DFT results

At the rev-vdW-DF2 level, h-boron nitride (space group P6_3/mmc) (-2% uniaxial strain along [1-100]) shows a strain averaged over the two transverse directions of 0.182 %.

According to GW (G0W0@PBE), SnPtS4 (space group C2/m) has a calculated band gap E_g of 1.38 eV.

According to GGA-PBEsol, RbIn3C5 (space group Amm2) has a calculated density of 3.444 g cm⁻³, an average nearest-neighbor distance ⟨d_NN⟩ of 1.873 Å, a unit-cell parameter a of 5.965 Å, a unit-cell parameter b of 5.066 Å, a c-axis lattice parameter of 15.63 Å and a mean distance between the indium site and the 3 closest atoms of 2.472 Å.

At the PET-OMat-S (machine-learned potential) level, a two-dimensional (2D) nanosheet of In3GaSe4 (+1% biaxial strain in its plane) shows a strain energy per atom of 1.439 meV atom⁻¹ and an average in-plane stress σ_2D (+ tensile, − compressive) of 0.643 N/m.